First-principles data

Task: estimate the DFT (r2SCAN) result for Bi on Zr's site in ZrB2 (P6/mmm).
Answer: Bader charge of Bi 0.94 e, magnetic moment of Bi 0 μB, relaxation volume 8.2 Å³, shortest Bi-B distance 2.63 Å and shortest Bi-Zr distance 3.17 Å

Task: estimate the DFT (r2SCAN) result for bismuth on the carbon site in hexagonal titanium silicocarbide (Ti3SiC2) (P63/mmc).
Answer: Bader charge of Bi -0.75 e, magnetic moment of Bi 0 μB, relaxation volume 25.8 Å³, shortest Bi-Ti distance 2.45 Å and shortest Bi-C distance 3.12 Å

Task: estimate the DFT (r2SCAN) result for bismuth on the carbon site in trigonal tungsten semicarbide (W2C) (P-31m) (the lowest of the inequivalent sites).
Answer: Bader charge of Bi -0.01 e, magnetic moment of Bi 0 μB, relaxation volume 20.4 Å³, shortest Bi-W distance 2.52 Å and shortest Bi-C distance 2.99 Å

Task: estimate the DFT (r2SCAN) result for bismuth on the tantalum site in trigonal ditantalum carbide (Ta2C) (P-3m1).
Answer: Bader charge of Bi -0.23 e, magnetic moment of Bi 0 μB, relaxation volume 6.9 Å³, shortest Bi-C distance 2.59 Å and shortest Bi-Ta distance 2.80 Å